Simulation summary

CoPt$_2$PdSi$_4$ [#6] by BLYP -> theoretical electronic band gap 0.00 eV
TaRh$_3$Co$_3$Al [#38] by PBEsol -> mean atomic volume 12.7 A^3/atom
AuPd$_3$ [#65], pressure: 6 GPa by HSE06 (remark: doubtful: it relaxed to a cell whose proportions differ from the given one's by over 8%) -> theoretical electronic band gap 0.00 eV
D019 Ti$_3$In [#194] by optB86b-vdW -> DOS near E$_F$ (about ±0.2 eV) 1.008 states/eV per atom
HfZrGe$_2$O$_8$ [#111] by HSE06 -> theoretical electronic band gap 2.72 eV
NaCaIrH$_6$ [#129] by DD-RSH-CAM -> theoretical direct gap E$_g$,dir 6.220 eV
Cs$_2$RbMnO$_4$ [#44], ↑↑ spin arrangement by PBEsol+U -> magnetic moment 0.25 Bohr magnetons per atom
C3H7NO2Se [P212121], on the lattice of C3H7NO2S by HSE06+D3(BJ) -> theoretical direct gap E$_g$,dir 5.567 eV
β-PbO [#57], uniaxially strained by +2% along [010] by r²SCAN -> median ħω of optical transitions 5.227 eV
WO$_3$ [#113], shear strain of +4.5% between the [110] and [001] directions by HSE06@PBE -> theoretical direct gap E$_g$,dir 2.814 eV; vs experiment: unstrained WO3 (P21/c): smallest direct gap 3.5 eV (direct optical gap, photoelectrochemical)
TiSeS$_4$ [#10], in the ZrSeS$_4$ lattice by HSE06+D3 -> average nearest-neighbor distance 2.456 angstrom, mean Ti-site bond distance (CN = 6) 2.454 angstrom
SrTiIrAl [F-43m] by HSE06 -> enthalpy of formation -0.16 eV per atom
NiPd2Sn4 [Cm] by HSE06 (remark: doubtful: it includes the strain energy of another functional's geometry) -> enthalpy of formation -0.45 eV per atom
KAcFeH6 [P3m1] by PBEsol -> mean atomic volume 11.0 A^3/atom
Rb$_2$NaFeBr$_6$ [#225] by PBEsol (remark: not the ground state) -> density ρ 3.929 g/cm^3, average nearest-neighbor distance 2.808 angstrom, lattice parameter along the a axis 10.72 angstrom, mean Rb-site bond distance (CN = 12) 3.794 angstrom
YAlB$_2$O$_6$ [#148] by SevenNet-0 (machine-learned potential) -> elastic constant C$_{44}$ 59.97 GPa, Poisson's ratio (Hill) 0.294, speed of sound (longitudinal, polycrystalline) 8.091 km/s, transverse elastic wave velocity in the polycrystal 4.367 km/s, Debye temperature from elastic wave velocities 673.8 K